Simulation summary

compound & space group & case & method & remark & result \\
\hline
titanium–ligand bond scission Ti(CH$_3$C(CH$_3$)O)* → Ti* + CH$_3$C(CH$_3$)O* on N/Ti-terminated TiN(100) & - & - & optB88-vdW//rev-vdW-DF2 & the same calculation in rev-vdW-DF2 missed its lab check & activation energy (E$_a$) relative to the adsorbed reactant state 1.77 eV \\
the Cu vacancy on Al-terminated C2/m CuAl(11-1) & - & top atoms shifted to the lowest form found in the cut's own cell, cell with β = 125° & DFT (PBEsol) & not checked against measurements; another, rearranged cut of this plane is lower; this form of the face wouldn't be stable in equilibrium & E$_f$,eff (300 °C, stoichiometric bulk reference) -0.30 eV \\
dehydrated a-SiO$_2$ surface carrying free OH groups (1.4 per nm²) alongside strained, exposed Si atoms & - & intact adsorbed MeSO3H, at a coverage of 0.69/nm² & r2SCAN on r2SCAN+rVV10 geometries & one small patch, and a learned potential made the glass; the surface is metastable, as it has a lower form; at best metastable, as a reacted form is lower & adsorbate-induced vacuum level shift relative to the adsorbate-free surface -0.30 eV \\
monoclinic (P21/c) HfO2 with Fe on 12.5% of the cation sites and compensating vacancies on 3.12% of the O sites & - & stress-free, one quasi-random Hf28Fe4O62 cell & DFT-LDA & the gap is narrow, which makes responses unsure & average low-frequency dielectric constant at constant strain 18.4; lowest principal static dielectric constant at constant strain 15.6; intermediate principal clamped static permittivity ε^S 18.7; largest principal static dielectric constant at fixed strain 21.0 \\
Ni_5 cluster on the clean Ta-terminated θ-TaN(0001) surface & - & before reaction with the surface & RPBE & the same calculation in r2SCAN+rVV10 missed its lab check & energy of the heaped or upright form less the flat-lying form 1.70 eV \\
the gas-phase dissociation MoMeF3 → MoMeF2 + F & - & - & r2SCAN-D4//ωB97X-D3(BJ) & not checked against measurements & 0 K bond dissociation energy 5.22 eV \\
InGaZnO$_4$ & P2/m, No. 10 & tin-aluminum pair (Sn$_{In}$–Al$_{Ga}$), Ga and Zn ordered in rows, charge +1, on the In site with 6 O at 2.17 to 2.23 Å, atom: Al with 5 O at 1.80 to 2.05 Å, part of the defect & HSE06 ΔSCF on r2SCAN geometries & such values missed their lab check, which had only other elements & Al 2p XPS chemical shift vs. Al on the Ga site (q = 0) 0.33 eV \\
gas-phase reaction GeCl3(NEtMe) → GeHCl3 + MeN=CHMe & - & - & ωB97M(2)//PBE0-D3(BJ) & not checked against measurements & reaction enthalpy at 298 K 102.0 kJ mol⁻¹ \\